Simulation summary

r2SCAN gives rhombohedral Ta2Si3N6(0001) surface [R-3m, rhombohedral] an E_vac − E_VBM of 5.53 eV. r2SCAN gives hexagonal beryllium tungstate(10-12) surface [P6422, hexagonal] a surface energy of 0.53 J/m2. r2SCAN gives orthorhombic tungsten digermanide [Pnma, orthorhombic] a formation energy per atom of 0.07 eV per atom. r²SCAN+rVV10 predicts that monoclinic LiGdHg7Zn7Se8S8 [Cm, monoclinic] (remark: the magnetic order is undecided) has a maximum local moment m_max of 6.96 μB. r2SCAN gives cubic yttrium iridate(110) surface [Fd-3m, cubic] a surface energy of 1.68 J/m2. r²SCAN+rVV10 gives triclinic LiHgZn2AlS5 [P1, triclinic] an atomic volume of 20.4 Å^3/atom. r²SCAN+U+rVV10 gives Cr18Si5O33(CH3)5(BO3) [P3] a formation energy per atom of -1.90 eV per atom. r2SCAN gives tetragonal Ba2CeNbN4 [P4mm, tetragonal] a volumetric mass density of 6.15 g/cm3, an energy of cohesion of 5.47 eV per atom and a N(EF) of 0.177 per eV per atom. r2SCAN gives W2B [Fddd] a bulk modulus B0 of 347 GPa. r2SCAN gives L12 Ag3Au [Pm-3m, cubic] an atomic volume of 17.3 Å^3/atom. r2SCAN gives HgAl2S3 [P-3m1] a net spin moment of 0.00 μ_B/atom. Measurements on ZnI2 (I41/acd) find a band gap of 4.75 eV. HSE06+D3 predicts that orthorhombic zinc iodide [Ibam, orthorhombic] has a calculated bandgap energy of 3.47 eV. r²SCAN+rVV10 gives tetragonal PbHf2O6(110) surface [P42/mnm, tetragonal] a semilocal IP of 7.85 eV and a χ (semilocal DFT) of 5.67 eV. r2SCAN gives rhombohedral La3ThRu6Os2(02-21) surface [R-3m, rhombohedral] (remark: on (02−21), C next to La and Ru, H to Ru and Th) an adsorption energy ΔE_ads of CH4 dissociated into neighboring fragments, calculated with r2SCAN of -1.12 eV. r2SCAN gives orthorhombic ScFeCo(011) surface [Imma, orthorhombic] a work function Φ of 3.04 eV. r2SCAN predicts that Sc2Ru3RhAl4 [Amm2] has a G-modulus of 92 GPa and a tensile modulus of 232 GPa. HSE06 predicts that NaReO3 [P21/m] has a calculated bandgap energy of 1.01 eV. r2SCAN predicts that orthorhombic Mg2VB5(110) surface [Cmcm, orthorhombic] has a work function Φ of 4.49 eV. r²SCAN+rVV10 predicts that the (100) surface of Sc3RuBr4 [I41/a] has a surface energy of 0.35 J/m2. r²SCAN+rVV10 predicts that rhombohedral La5Cu3GaSi4BrF [R-3m, rhombohedral] has a net spin moment of 0.00 μ_B/atom. r²SCAN, without spin-orbit coupling predicts that MgP2 [P41212] has a conduction-band effective mass of 0.99 m₀. r2SCAN gives orthorhombic VFe7Co4 [Immm, orthorhombic] a maximum local moment m_max of 3.02 μB, a volume magnetization μ0M of 2.07 T and a magnitude of the spin polarization at the Fermi level of 31 %. r2SCAN predicts that tetragonal Co2FeAl [P4/mmm, tetragonal] has an atomic volume of 11.4 Å^3/atom. r²SCAN+rVV10 predicts that the (10-11) surface of Be4ON2 [R3m] has a surface energy of 1.81 J/m2.